First-principles data

* tetragonal Cu$_{2}$GaBS$_{4}$ [I$\bar{4}$], at 300 K: DFT (r2SCAN) κ$_{L}$,a 6.7 W/m·K, κ$_{L}$ along b 6.7 W/m·K, c-axis lattice thermal conductivity 7.2 W/m·K
* bütschliite K$_{2}$Ca(CO$_{3}$)$_{2}$: DFT (r2SCAN) hole polaron binding energy (Fröhlich model) 354 meV, binding energy E$_{b}$ of the Frohlich electron polaron 214 meV
* Ti2AlC MAX phase [P63/mmc]: DFT (r2SCAN) Drude plasma energy 4.0 eV, Fermi-surface rms of the electron group velocity 0.52 ×10⁶ m/s, ω$_{log}$ 35 meV, λ-weighted rms phonon frequency √⟨ω²⟩ 43 meV, product λ⟨ω²⟩ of electron-phonon coupling strength and mean-square phonon energy 290 meV², phonon energy ħω where cumulative λ(ω) reaches λ/2 34 meV
* cubic strontium tin oxide [Pm$\bar{3}$m]: DFT (r2SCAN) static dielectric constant κ 40; vs measured: SrSnO3 (Pnma): static permittivity = 12 (ceramic)